Computed values

| Crystal | Symmetry | Case | Theory | Result | experiment |
|---|---|---|---|---|---|
| CuPt-ordered In0.5Ga0.5P | - | biaxially strained by -2% in the (0001) plane | GFN1-xTB (tight binding) | lowest ω_opt(Γ) (< 0 if imaginary) 51.48 cm^-1 | - |
| GaS (gallium(II) sulfide) | - | freestanding sheet, in the unit cell of GaSe | PET-OMat-S+D3(BJ) (machine-learned potential) | lowest ω_opt(Γ) (< 0 if imaginary) 65.35 cm^-1 | - |
| Ni1 W1 | #166 | - | EAM (force field) | lowest ω_opt(Γ) (< 0 if imaginary) 101.8 cm^-1 | - |
| thallium indium disulfide-II | - | [0001]–[11-20] shear strain: +4.5% | LDA | lowest ω_opt(Γ) (< 0 if imaginary) 37.64 cm^-1 | - |
| cassiterite (stannic oxide) | - | +0.75% strain applied along the [100] axis | SevenNet-l3i5 (machine-learned potential) | lowest ω_opt(Γ) (< 0 if imaginary) 113.8 cm^-1 | - |
| kesterite Cu2ZnSnO4 | - | - | PBE | lowest ω_opt(Γ) (< 0 if imaginary) -55.50 cm^-1 | - |
| alpha-germanium monotelluride | - | +1.2% strain applied along the [0001] axis | PBEsol | lowest ω_opt(Γ) (< 0 if imaginary) 86.13 cm^-1 | - |
| NaH (sodium hydride) | #225 | -1.2% strain applied along the [001] axis | PBE+D3(BJ) | lowest ω_opt(Γ) (< 0 if imaginary) 551.5 cm^-1; mean electronic dielectric constant ε_∞ 3.142; long-wavelength index of refraction (isotropic average) 1.773; double refraction (n_e − n_o) -0.008 | unstrained NaH (B1, Fm-3m): refractive index 1.47 (at 589 nm) |
| MgZnPI | P3m1 | -0.8% biaxial strain in the (0001) plane | PET-OMat-S (machine-learned potential) | lowest ω_opt(Γ) (< 0 if imaginary) 54.14 cm^-1 | - |
| titania-II | - | -1% strain applied along the [001] axis | rigid-ion Morse (force field) | lowest ω_opt(Γ) (< 0 if imaginary) 219.0 cm^-1 | - |
| Cd5Mg3Te8 | Cm | - | PET-OMAD-S (machine-learned potential) | lowest ω_opt(Γ) (< 0 if imaginary) 22.42 cm^-1 | - |
| ordered ZnS0.5Se0.5 | #156 | at 1 gigapascals | r²SCAN+D3(BJ) | lowest ω_opt(Γ) (< 0 if imaginary) 46.08 cm^-1 | - |
| As1 Br1 Sn2 | #38 | - | LDA | lowest ω_opt(Γ) (< 0 if imaginary) -64.16 cm^-1 | - |
| MgAgSb (magnesium silver antimonide) | #216 | - | r2SCAN | lowest ω_opt(Γ) (< 0 if imaginary) 133.6 cm^-1 | - |
| Pb6ZnSe7 | R-3m | - | GFN1-xTB (tight binding) | lowest ω_opt(Γ) (< 0 if imaginary) -25.33 cm^-1 | - |
| ordered In0.5Ga0.5Se | - | freestanding sheet | LDA | lowest ω_opt(Γ) (< 0 if imaginary) 44.31 cm^-1 | - |